When NaBa3SbO6 in R-3c, rhombohedral is calculated with HSE06+D3(BJ), the calculated band gap is 4.81 eV.